{"compound": "thermal Ir ALD on Ir(211) (Ir(acac)3 + O₃)", "system": "doses: 10 Pa for 2 s then 100 Pa for 10 s, with 5 s purges, acac: acetylacetonate", "method": "a mean-field microkinetic model on optB88-vdW//rev-vdW-DF2 (worse than guessing on published processes)", "remark": "this model missed its lab check; every site acts as a step edge in the model; the model has no sink for the precursor's carbon, so any that stays limits growth; crowding rests on a rough rule; saturation is unsure, as dense layers rebuild the surface; etching; that may be false, as this functional puts deposition too far uphill; the outcome rests on a by-product's vapour pressure, which is very unsure; etching may be this functional's error", "net Ir growth per cycle (400 °C) [atoms/nm²]": -0.67}